{"compound": "ordered Mg0.75Zn0.25O", "space_group": "Imm2", "system": "external pressure of 8 GPa", "method": "mBJ", "theoretical band gap [eV]": 4.72}
{"compound": "TiCoZn", "space_group": "Cmcm", "system": "constrained to the ZrCoZn lattice", "method": "HSE06", "theoretical band gap [eV]": 0.00}
{"compound": "ordered InP0.8Sb0.2", "space_group": "I-4m2", "system": "(001) biaxial strain, ε = -1%", "method": "HSE12", "theoretical band gap [eV]": 0.96}
{"compound": "TiGaSi", "space_group": "Cmcm", "system": "+2.4% biaxial strain in the (001) plane, other dimensions held", "method": "HISS", "theoretical band gap [eV]": 0.00}
{"compound": "Zr3CuGa5", "space_group": "P-62m", "method": "HSE06", "theoretical band gap [eV]": 0.00}
{"compound": "Ba2N2Br", "space_group": "C2/c", "method": "PBEsol+D3(BJ)", "theoretical band gap [eV]": 0.00}
{"compound": "ordered Ba0.8Ca0.2Te", "space_group": "I4/mmm", "system": "(110) biaxial strain, ε = +0.8%", "method": "PBE0", "theoretical band gap [eV]": 2.92}
{"compound": "Mg3HgS4", "space_group": "P-43m", "system": "at 1 GPa", "method": "DD-RSH-CAM", "theoretical band gap [eV]": 3.63}
{"compound": "YSc3S6", "space_group": "Cm", "method": "rVV10", "theoretical band gap [eV]": 1.64}
{"compound": "ZnTl2", "space_group": "I4/mcm", "method": "PBEsol", "theoretical band gap [eV]": 0.00}
{"compound": "ordered CaSe0.5Te0.5", "space_group": "P-6m2", "method": "HSE06", "theoretical band gap [eV]": 3.13}
{"compound": "Mo2SnN", "space_group": "R3m", "method": "HSE12s", "theoretical band gap [eV]": 0.00}
{"compound": "CuGa3As2Te2", "space_group": "P-4m2", "method": "r2SCAN", "theoretical band gap [eV]": 0.35}
{"compound": "CdHgZn4S4Se2", "space_group": "Cm", "method": "DSH", "theoretical band gap [eV]": 2.26}
{"compound": "Sn2Si3Ge3", "space_group": "Cm", "method": "LDA", "theoretical band gap [eV]": 0.25}
{"compound": "MoPt2-type VPt2", "system": "-2.25% (010) biaxial strain, out-of-plane dimension fixed", "method": "r²SCAN+SOC", "theoretical band gap [eV]": 0.00}
{"compound": "Mg6NPSb2", "space_group": "Fm-3m", "method": "AM05", "theoretical band gap [eV]": 0.64}
{"compound": "NaLi3Be2S4", "space_group": "Cm", "method": "optB88-vdW", "theoretical band gap [eV]": 4.15}
{"compound": "BaZn3Ga", "space_group": "I4mm", "method": "HSE06", "theoretical band gap [eV]": 0.00}
{"compound": "B2NP", "space_group": "P-4m2", "method": "LAK", "theoretical band gap [eV]": 1.13}
{"compound": "1T-SiTe2", "system": "+2.4% (0001) biaxial strain, out-of-plane dimension fixed", "method": "HSE06", "theoretical band gap [eV]": 0.00}
{"compound": "Bi2O2Se", "space_group": "I4/mmm", "system": "+2.4% shear strain between [100] and [001]", "method": "r2SCAN", "theoretical band gap [eV]": 0.83}
{"compound": "Li2RaSnSe4", "space_group": "I-42m", "method": "PBEsol", "theoretical band gap [eV]": 1.61}
{"compound": "SrYAlGa3", "space_group": "R3m", "method": "vdW-DF2", "theoretical band gap [eV]": 0.00}